DFT results

Crystal, Symmetry, Case, Functional, Remark, Isotropic HFCC for ¹³C [MHz], Anisotropic ¹³C HFC A_aniso (A∥ = A_iso + 2A_aniso) [MHz]
C, Fd-3m, "Be on C's site next to a vacancy of C, charge -1, spin 1/2, about Cs symmetry, nucleus: C with 3 C at 1.50 to 1.51 Å, with the most spin", r²SCAN on HSE06 geometries, in a test radical the isotropic part was over 25% off the all-electron value, 255, 59.2
3C-SiC, -, "point defect Ni_Si, 3C polytype, charge 0, spin 1, about Cs symmetry, nucleus: C with 3 Si at 1.86 to 1.87 Å and 1 Ni at 1.96 Å, 1.96 Å from the atom with the most spin, mean of 2 alike", r²SCAN on HSE06 geometries, in a test radical the isotropic part was over 25% off the all-electron value, 29.0, 10.6